Formula; Case; Theory; Remark; Result
Si(110) surface with each topmost Si atom bonded to one H atom; "etch step (*Si)SiF3 + H2O(g) → *SiH + SiF3(OH)(g) (H2O breaking the last Si-Si back bond; once the site has reacted with 2 HF), 1.25 nm² slab model"; transition-state theory on HSE06-D3(BJ)//r2SCAN+rVV10 with a ωB97M-V cluster correction; r2SCAN+rVV10 missed its lab check on barriers; "log10 of the forward rate per vacant site (s⁻¹) from the gas at a reactant partial pressure of 1 Torr and 25 °C -15.3; log10 of the forward rate per vacant site (s⁻¹) from the gas at a reactant partial pressure of 1 Torr and 250 °C -8.0; log10 of the forward rate per vacant site (s⁻¹) from the gas at a reactant partial pressure of 1 Torr and 600 °C -4.0; base-10 logarithm of the first-order rate constant in s⁻¹ for reaction of the adsorbed reactant at 25 °C -9.3"
amorphous SiO2 with a surface OH density of 4.1 nm⁻²; etch step (*O)3SiF + PF5(g) → (*O)2SiF2 + *OPF4 (PF5 breaking the Si-O back bond), Si site with initial bond lengths Si-F 1.56 Å and Si-O 1.61, 1.62, 1.63 Å, breaking the 1.61 Å bond, 1.45 nm² cell; transition-state theory on r2SCAN+rVV10; "this method missed its lab check on barriers; one patch of a glass that a learned potential made; one site of one small amorphous model; the surface is metastable, as it has a lower form"; "log10 of the forward rate per vacant site (s⁻¹) from the gas at a reactant partial pressure of 1 Torr and 250 °C -5.8; log10 of the forward rate per vacant site (s⁻¹) from the gas at a reactant partial pressure of 1 Torr and 600 °C -3.5; base-10 logarithm of the first-order rate constant in s⁻¹ for reaction of the adsorbed reactant at 25 °C -9.9; base-10 logarithm of the first-order rate constant in s⁻¹ for reaction of the adsorbed reactant at 250 °C -1.2; base-10 logarithm of the first-order rate constant in s⁻¹ for reaction of the adsorbed reactant at 600 °C 3.4"